Computed values

Q: What does r²SCAN give for FeZrSi₂ (No. 55)?
A: The bulk modulus is 142 GPa.

Q: What does r²SCAN give for MgAg₂GeS₄ (No. 82)?
A: The bulk modulus is 60 GPa.

Q: What does r²SCAN give for La₆AsS₅ (No. 12)?
A: The bulk modulus is 81 GPa.

Task: estimate the r²SCAN result for Ag₃KO₄ (No. 223).
Answer: bulk modulus 126 GPa

Task: estimate the r²SCAN result for dysprosium orthogallate (No. 70).
Answer: bulk modulus 166 GPa

Q: What does r²SCAN give for Zr₂RhTe₆ (No. 164)?
A: The bulk modulus is 25 GPa.

Task: estimate the GGA-PBEsol result for Zr₃HfLiNaN₆ (No. 151).
Answer: bulk modulus 181 GPa

Task: estimate the r2SCAN+rVV10 result for ZrBS (Cmcm).
Answer: bulk modulus 72 GPa